Simulation summary

According to HSE06, TiNbNi<sub>2</sub>Si<sub>4</sub> (space group P4mm) has a density of states within about 0.4 eV of the Fermi level of 0.502 states/eV per atom.

According to HSE06, CaLaAsSe (space group R3m) has a calculated widest gap near the Fermi level of 1.329 eV and a calculated gap between filled and empty levels of 1.329 eV.

According to r2SCAN, MoFe<sub>4</sub> (101) (space group I4/mmm) (t<sub>film</sub> = 8.4 Å) (remark: doubtful) has a surface energy of 2.64 J/m2.

At the PBEsol level, the neutral point defect Va<sub>Pt</sub> (site 3 of 4) in V<sub>2</sub>Pt<sub>9</sub>Ag (space group P4/mmm) (24-atom cell, chemical potentials of the pure elements) shows a formation energy of 1.89 eV.

At the optB88-vdW level, the point defect Ga<sub>Pb</sub> in beta-PbO<sub>2</sub> (1 of 8 replaced) shows a substitution energy of -0.78 eV.

At the HSE06 level, ordered LaP<sub>0.5</sub>As<sub>0.5</sub> (110) (space group P4/mmm) (t<sub>film</sub> = 12.1 Å) (remark: doubtful: this k-mesh is coarse for a metal) shows an electron affinity of 3.76 eV.

According to PBEsol, Sc<sub>2</sub>BiSbO<sub>8</sub> (010) (space group Cmmm) (t<sub>film</sub> = 6.9 Å) has an electron affinity of 6.43 eV.

According to vdW-DF-cx, the point defect P<sub>N</sub> (next to 2 Ga and 2 In) in ordered In<sub>0.2</sub>Ga<sub>0.8</sub>N (space group Imm2) (1 of 15 replaced) (remark: doubtful: it includes the strain energy of another functional's geometry) has a substitution energy of 2.15 eV.